DFT results

HSE run on a Ga dangling bond (backed by two As and one O) near the interface of Al2O3 on Ga-terminated GaAs(001), 0.8 Å into the GaAs from interface 1, the upper cation-terminated (001) face of GaAs against Al2O3, total charge 0, reaction: Ga• + H2 → Ga-H + H (remark: one path at one site in one model; the released atom ends up bonded, not free; not checked against measurements) finished: barrier for the forward reaction = 0.72 eV, reverse activation energy = 0.85 eV, energy difference between final and initial states, E_f − Ei = -0.13 eV
r²SCAN with semicore states run on amorphous In-Zn oxide (In:Zn = 1:3), O atom (bonded to 4 In at 2.16 to 2.32 Å), defect-free, quenched sample 1 (remark: such values missed their lab check; a learned potential made the glass) finished: ¹⁷O NMR quadrupolar coupling parameter C_Q = -2.20 MHz